First-principles data

Task: estimate the r2SCAN result for the Fe_Hf defect in m-HfO2 (remark: this charge state isn't settled).
Answer: Q_Bader(Fe), q = +3 1.91 e, Q_Bader(Fe), q = +1 1.97 e, Q_Bader(Fe), q = 0 1.93 e, Q_Bader(Fe), q = -1 1.87 e, Q_Bader(Fe), q = -2 1.47 e and Q_Bader(Fe), q = -3 1.12 e

Q: What does RPBE//rev-vdW-DF2 give for TiCp2 adsorbed on Si-terminated TiSi(210) (axes b < c < a) (remark: the same calculation in rev-vdW-DF2 missed its lab check; the surface itself rearranges)?
A: The formation energy with Ti(s), CH4(g) and H2(g) as reference states is 12.09 eV.

Q: What does HSE06 (partly with r²SCAN force constants) + T-matrix and Boltzmann transport give for interstitial Fe in wurtzite GaN (P63mc) (charge +1, 3 unpaired electrons, no free-carrier scattering, 1e20 defects/cm³, averaged over directions) (remark: the same calculation in r2SCAN missed its lab check on dopants that give free carriers; the defect's scattering is probably a little low; leaves out scattering by the defect's spin or reorientation)?
A: The drop in κ_lat at T = 300 K is 52 % and the thermal resistivity increment ΔW (300 K) is 4.6 m K/kW.

Q: What does HSE06 give for the Ru_i defect in Al7BN8 (Cm, monoclinic) (alloy with ordered site occupancies) (remark: a lower state may be missing; less sure for a partly filled d or f shell; the carriers may be the host's own; a charge may not be stable; the host's gap may be too narrow; this method missed its lab check)?
A: The (−1/−2) level relative to the valence band maximum is 4.57 eV and the (−1/−2) level's depth below the conduction band minimum is 0.48 eV.

Task: estimate the r²SCAN with HSE06 band edges result for Pd on Ti's site in tetragonal PbTiO3 (P4mm) (remark: a further charge may be stable).
Answer: highest thermodynamically stable charge state 0.00 e and q_min (lowest stable charge state) -4 e

Q: What does r²SCAN-D4/SMD//B3LYP-D4 give for the tin-oxo resist model compound Sn(CH3)2(OH)-OSn(OH)2CH3 undergoing Sn–O cleavage by HCl in aqueous medium (microsolvated by 3 additional H2O, c(preassociated etchant) = 1 mol/L, entering ligand first adds to the metal center) (remark: this method missed its lab check; the vibrations don't confirm a saddle; includes the metal's uptake of water; the metal may hold too few waters; forms with a further bridge, which can be much lower, were left out)?
A: The relative Gibbs energy of TS1 (Sn-Cl formation, 25 °C, separated reactants taken as zero) is -27.1 kJ/mol.

Task: estimate the optB86b-vdW on r²SCAN geometries result for Ir diffusion by exchange with a vacancy in zirconium boride ZrB2 (P6/mmm, hexagonal) (Zr-site substitutional–vacancy pair, vacancy also on the Zr site) (remark: not checked against measurements; activation energies built on it missed their lab check).
Answer: barrier to migration parallel to the (001) plane 4.80 eV, upper bound on the 3D migration barrier 7.21 eV and E_saddle,max (solute hops) − E_min (solute–vacancy pair) 2.82 eV

Task: estimate the RPBE on r²SCAN geometries result for Nb diffusion by exchange with a vacancy in Mo-Al compound Mo3Al (Pm-3n, cubic) (Mo-site substitutional–vacancy pair, vacancy also on the Mo site) (remark: the same calculation in r2SCAN missed its lab check; an upper bound).
Answer: Ea for diffusion at constant cv 3.21 eV